First-principles data

Task: estimate the HSE06 hybrid DFT result for Ca2AgCuF8 (space group P-1).
Answer: clamped-ion dielectric permittivity ε(∞) 2.41, refractive index 1.55, refractive index anisotropy (Δn) 0.155, optical reflectivity at photon energies below E_g 0.047 and optical polarizability 12.2 Å³ per formula unit